When hcp cadmium is calculated with rSCAN, the density of states within about 0.2 eV of the Fermi level is 0.270 states/eV per atom.
We ran rVV10 on CaLaIn4 (space group Imm2) (-1% uniaxial strain along [100]) and found that its density of states within about 0.2 eV of the Fermi level is 0.568 states/eV per atom.
We ran r2SCAN meta-GGA on Mg6Ir2Rh (space group P-3m1, No. 164) and found that its density of states within about 0.2 eV of the Fermi level is 0.320 states/eV per atom.
When Zn5GaSn (space group P4/mmm, No. 123) is calculated with OFR2, the density of states within about 0.2 eV of the Fermi level is 0.328 states/eV per atom.
When AlRh2Si (space group P4/mmm, No. 123) is calculated with GGA-PBEsol, the density of states within about 0.2 eV of the Fermi level is 0.336 states/eV per atom, the mean Fermi velocity is 5.745 10⁵ m/s, the shear modulus (Hill average) is 83.30 GPa, the Young's modulus (Hill average) is 221.6 GPa, the elastic constant C11 is 401.1 GPa and the elastic constant C12 is 99.72 GPa.
We ran r2SCAN meta-GGA on LaPt3Al2 (space group P6/mmm, No. 191) and found that its density of states within about 0.2 eV of the Fermi level is 0.303 states/eV per atom.
When Zr2Ag3 (space group P4/nmm, No. 129) ((100) in-plane biaxial strain of +1%) is calculated with r2SCAN+SOC, the density of states within about 0.2 eV of the Fermi level is 0.583 states/eV per atom.
We ran HSE06 hybrid DFT on hcp Al (space group P63/mmc) (+1.2% shear strain between [1-100] and [0001]) and found that its density of states within about 0.2 eV of the Fermi level is 0.372 states/eV per atom, its mean Fermi velocity is 16.49 10⁵ m/s, its energy relative to the unstrained cell is 0.370 meV/atom and its shear stress is 0.397 GPa.
When vanadium aluminum carbide MAX phase (space group P63/mmc, No. 194) ((11-20) in-plane biaxial strain of -1.5%, no out-of-plane cell relaxation) is calculated with TM, the density of states within about 0.2 eV of the Fermi level is 0.529 states/eV per atom, the energy relative to the unstrained cell is 7.820 meV/atom and the mean in-plane stress, positive in tension is -7.614 GPa.
We ran r2SCAN+rVV10 on MoCu4 (space group I4/m, No. 87) and found that its density of states within about 0.2 eV of the Fermi level is 0.777 states/eV per atom.
When Ca6InGaO2 (space group Fm-3m) (at 2 GPa) is calculated with PBEsol+D3(BJ), the density of states within about 0.2 eV of the Fermi level is 0.742 states/eV per atom.
When CdAg (space group R-3m) is calculated with r2SCAN meta-GGA, the density of states within about 0.2 eV of the Fermi level is 0.271 states/eV per atom, the Drude plasma energy (mean over directions) is 9.013 eV, the Drude plasma energy (in the basal plane) is 9.028 eV, the Drude plasma energy (along c) is 8.983 eV, the resistivity times mean free path, ρλ (mean over directions) is 9.205 10⁻¹⁶ Ω m² and the resistivity times mean free path, ρλ (in the basal plane) is 9.055 10⁻¹⁶ Ω m².
When gray tin (tin) is calculated with MS-B86bl, the density of states within about 0.2 eV of the Fermi level is 0.068 states/eV per atom.
When CaAg2In (space group P4/mmm, No. 123) is calculated with r2SCAN meta-GGA, the density of states within about 0.2 eV of the Fermi level is 0.459 states/eV per atom, the Drude plasma energy (mean over directions) is 7.059 eV, the Drude plasma energy (in the basal plane) is 6.462 eV, the Drude plasma energy (along c) is 8.122 eV, the resistivity times mean free path, ρλ (mean over directions) is 10.13 10⁻¹⁶ Ω m² and the resistivity times mean free path, ρλ (in the basal plane) is 11.40 10⁻¹⁶ Ω m².
When Au2PSe4 (space group I-42m, No. 121) (with the lattice vectors of Cu2PSe4) is calculated with r2SCAN+rVV10+SOC, the density of states within about 0.2 eV of the Fermi level is 0.597 states/eV per atom.
When TaIr (space group Cmcm, No. 63) is calculated with r2SCAN meta-GGA, the density of states within about 0.2 eV of the Fermi level is 0.535 states/eV per atom, the mean Fermi velocity is 4.067 10⁵ m/s, the Drude plasma energy (mean over directions) is 4.107 eV and the resistivity times mean free path, ρλ (mean over directions) is 14.20 10⁻¹⁶ Ω m².
When Zr4TiGa (space group P4/mmm, No. 123) is calculated with optB88-vdW, the density of states within about 0.2 eV of the Fermi level is 1.156 states/eV per atom.
When ordered Ta0.5Nb0.5Mo2 (space group P-3m1, No. 164) is calculated with rSCAN, the density of states within about 0.2 eV of the Fermi level is 0.491 states/eV per atom.
When LaPdIn2Si (space group Imm2, No. 44) is calculated with TM, the density of states within about 0.2 eV of the Fermi level is 0.261 states/eV per atom.
When Al5N2P2As (space group R3m, No. 160) is calculated with DFT-LDA, the density of states within about 0.2 eV of the Fermi level is 0.058 states/eV per atom.
We ran GGA-PBEsol on Ti4Ga3Hg (space group I4/mmm, No. 139) (with the lattice vectors of Ti4Cu3Hg) and found that its density of states within about 0.2 eV of the Fermi level is 0.724 states/eV per atom.
When SrLaO4 (space group Cm, No. 8) ((100) in-plane biaxial strain of +2.25%) is calculated with r2SCAN meta-GGA (remark: doubtful: the average over energy may be far from the value at the Fermi level itself, and can even change the other way), the density of states within about 0.2 eV of the Fermi level is 1.135 states/eV per atom.
We ran LDA+SOC on Ti4WNi3 (space group P4/mmm, No. 123) and found that its density of states within about 0.2 eV of the Fermi level is 1.285 states/eV per atom.
We ran TPSS on Ca2Rh3As (space group R-3m, No. 166) ((0001) in-plane biaxial strain of +1%, no out-of-plane cell relaxation) and found that its density of states within about 0.2 eV of the Fermi level is 0.535 states/eV per atom.